DFT results

MoF adsorbed on Mo/N-terminated β-Mo2N(001) | optB88-vdW//rev-vdW-DF2 (remark: the same calculation in rev-vdW-DF2 missed its lab check) | formation energy (against Mo(s), HF(g) and H2(g)) -0.26 eV
interstitial molecular N2 in amorphous gallium zinc oxide (Ga:Zn = 2:1), site next to a void, relaxing at q = 0 to an N2 molecule with no N–metal bonds, Fermi level at the CBM, referenced to gas-phase N2 | HISS (remark: a learned potential made the glass; not checked against measurements; without dispersion; one site in one model) | formation energy (charge 0) 0.27 eV
Al(CH2CHCH2)(N(CH3)2) adsorbed on Al/Co-terminated CoAl(110) | RPBE//rev-vdW-DF2 (remark: the same calculation in rev-vdW-DF2 missed its lab check) | formation energy (against Al(s), CH4(g), NH3(g) and H2(g)) 4.56 eV
Ti(N(CH3)2)N adsorbed on N/Ti-terminated TiN(100) | optB88-vdW//rev-vdW-DF2 (remark: the same calculation in rev-vdW-DF2 missed its lab check) | formation energy (against Ti(s), CH4(g), NH3(g) and H2(g)) 0.67 eV
Mo(CH3C(O)CC(CH3)O) adspecies on (110)-oriented Mo | rev-vdW-DF2 (remark: this method missed its lab check) | formation energy (against Mo(s), CH4(g), H2O(g) and H2(g)) 3.83 eV
H adatom on Ni/Si-terminated NiSi(111) at an initial Si adatom coverage of 13.0 nm⁻², in-plane cell area 1.54 nm² | RPBE//rev-vdW-DF2 (remark: the same calculation in rev-vdW-DF2 missed its lab check on clean surfaces; the search may have missed a lower arrangement of the layer) | formation energy (against H2(g)) -0.47 eV
SiHI2 adsorbed on Si-terminated TaSi2(10-12) | optB88-vdW//rev-vdW-DF2 (remark: the same calculation in rev-vdW-DF2 missed its lab check; some starts fell apart, so it may be short-lived) | formation energy (against HI(g), SiH4(g) and H2(g)) -2.59 eV
SiF2CH3/Ru(0001) | r²SCAN+rVV10//rev-vdW-DF2 (remark: the same calculation in rev-vdW-DF2 missed its lab check) | formation energy (against CH4(g), SiH4(g), HF(g) and H2(g)) -3.92 eV
F_O defect in a-Ga-Zn-O (Ga/Zn = 5/1), at an O site with original Ga–O bond lengths of 1.81, 1.87 and 1.96 Å, EF at the CBM, referenced to ½F2 and ½O2 | DD-PBE0 (remark: a learned potential made the glass; not checked against measurements; one site in one model; includes a lasting rearrangement of the glass) | formation energy (charge -1) -0.48 eV
SiC adsorbed on Al/Sc-terminated Al3Sc(111) | RPBE//rev-vdW-DF2 (remark: the same calculation in rev-vdW-DF2 missed its lab check) | formation energy (against CH4(g), SiH4(g) and H2(g)) 2.35 eV
Al(CH2CHCH2)(CH3)/NiAl(110) with mixed Al/Ni termination | RPBE//rev-vdW-DF2 (remark: the same calculation in rev-vdW-DF2 missed its lab check) | formation energy (against Al(s), CH4(g) and H2(g)) 3.81 eV
CH2NH2 adsorbed on Ni-terminated δ-Ni2Si(100) (axes b < a < c) | RPBE//rev-vdW-DF2 (remark: the same calculation in rev-vdW-DF2 missed its lab check) | formation energy (against CH4(g), NH3(g) and H2(g)) 1.24 eV
ring-C6 adsorbed on Si-terminated tetragonal WSi2(112), ring-C6: a ring of bare carbon atoms | RPBE//rev-vdW-DF2 (remark: the same calculation in rev-vdW-DF2 missed its lab check; the surface itself rearranges; a pose that displaces a surface atom is lower) | formation energy (against CH4(g) and H2(g)) 13.57 eV
N_O defect in a-In-Zn-O (In/Zn = 1/1), average over sites, Fermi energy at the conduction band bottom, with respect to ½N2 and ½O2 | HISS (remark: a learned potential made the glass; not checked against measurements, and a related check on crystals missed) | formation energy (charge +1) 5.81 eV | formation energy (charge -1) 4.06 eV
CHCHCCH adsorbed on Rh(211) | RPBE//rev-vdW-DF2 (remark: the same calculation in rev-vdW-DF2 missed its lab check) | formation energy (against CH4(g) and H2(g)) 5.16 eV
adsorbed AlH3Cl on Al-terminated RuAl(100) | rev-vdW-DF2 (remark: this method missed its lab check) | formation energy (against Al(s), HCl(g) and H2(g)) -3.37 eV
hole-induced peroxide defect in amorphous InGaZnO4 (self-trapped holes, net charge +2), on atoms within a few Å of an O site at the VBM, initially bonded to Ga (1.87 Å), Zn (1.94 Å) and Zn (2.07 Å), EF at the CBM, relative to the pristine film | HSE06 (remark: a learned potential made the glass; not checked against measurements, and a related check on crystals missed; one site in one model) | formation energy (charge +2) 3.05 eV
Hf(N(CH3)2)Cp adsorbed on Si-terminated HfSi(210) (axes b < c < a) | optB88-vdW//rev-vdW-DF2 (remark: the same calculation in rev-vdW-DF2 missed its lab check) | formation energy (against Hf(s), CH4(g), NH3(g) and H2(g)) 4.24 eV
adsorbed CH3C(O)CHC(CH2)O on Sc–Si-terminated ScSi(010) (lattice constants ordered c < a < b) | rev-vdW-DF2 (remark: this method missed its lab check; the program warned about an electronic state) | formation energy (against CH4(g), H2O(g) and H2(g)) 2.08 eV
Al(CH3CH(CH2)CH3)(dmap) adsorbed on Al-terminated θ-CuAl2(001), dmap: 1-dimethylamino-2-propoxide | optB88-vdW//rev-vdW-DF2 (remark: the same calculation in rev-vdW-DF2 missed its lab check) | formation energy (against Al(s), CH4(g), H2O(g), NH3(g) and H2(g)) 3.59 eV
SiClN(CH3)2/RhSi(011) (MnP-type, Si-terminated, axes b < a < c) | RPBE//rev-vdW-DF2 (remark: the same calculation in rev-vdW-DF2 missed its lab check) | formation energy (against CH4(g), NH3(g), SiH4(g), HCl(g) and H2(g)) 0.36 eV
amorphous indium gallium oxide (In:Ga = 3:1 in atomic ratio) with interstitial oxygen, at a site where it rests at charge 0 as a peroxide ion, with O bonded to In at 2.12 Å, In at 2.13 Å, In at 2.63 Å, and O bonded to In at 2.16 Å, In at 2.41 Å, In at 2.54 Å, Fermi level at the conduction band minimum, against ½O2 | DD-PBE0 (remark: a learned potential made the glass; not checked against measurements, and a related check on crystals missed; one site in one model) | formation energy (charge 0) 0.87 eV | formation energy (charge -2) -0.81 eV
(O2)_i in amorphous In–Ga–Zn–O (In:Ga:Zn = 4:1:1), averaged over sites adjacent to voids, EF at the CBM, relative to O2 gas | HISS (remark: a learned potential made the glass; not checked against measurements, and a related check on crystals missed; without dispersion) | formation energy (charge 0) 1.00 eV | formation energy (charge -1) -0.10 eV | formation energy (charge -2) -0.89 eV
interstitial Cl in amorphous In-Ga-Zn-O with an In:Ga:Zn atomic ratio of 2:3:1, three-coordinate chloride site when q = -1, r(In–Cl) = 2.48, 2.70 and 2.76 Å, EC − EF = 0, ½Cl2 reference state | HSE06 (remark: a learned potential made the glass; not checked against measurements; one site in one model) | formation energy (charge -1) -0.62 eV